Computed values

Experimentally, Se (phase not stated) has a density of 4.79 g/cm³ (given as specific gravity). We ran PBEsol on Se in Pm-3m, #221 and found that its ρ is 6.064 g/cm^3, its mean NN distance is 2.786 angstrom, its lattice constant a is 2.786 angstrom and its mean bond length between the Se site and its 6 nearest neighbours is 2.786 angstrom.
When CrGeAl2 in I4/mmm, #139 is calculated with PBEsol, the ρ is 5.188 g/cm^3, the mean NN distance is 2.653 angstrom, the lattice constant a is 3.752 angstrom, the lattice parameter c is 8.122 angstrom and the mean bond length between the Ge site and its 12 nearest neighbours is 2.727 angstrom.
We ran PBEsol on Cr3Al2Ga2 in Cmmm and found that its ρ is 6.103 g/cm^3, its mean NN distance is 2.553 angstrom, its lattice constant a is 3.821 angstrom, its b is 18.45 angstrom, its lattice parameter c is 2.697 angstrom and its mean bond length between the Ga site and its 2 nearest neighbours is 2.450 angstrom.
We ran PBEsol on GaFe8P4 in I4/m, #87 and found that its ρ is 7.040 g/cm^3, its mean NN distance is 2.255 angstrom, its lattice constant a is 9.167 angstrom, its lattice parameter c is 3.595 angstrom and its mean bond length between the P site and its 6 nearest neighbours is 2.253 angstrom.